crystal & symmetry & theory & result \\
\hline
Mg$_3$RuPd$_2$Ge$_3$ & P-62m & PET-OMat-S (machine-learned potential) & cell volume per atom 16 Å³ per atom \\
nickel monoaluminide & I4$_1$/amd & vdW-DF2 & electronic density of states near the Fermi level (within about 0.4 eV) 0.274 states/eV per atom \\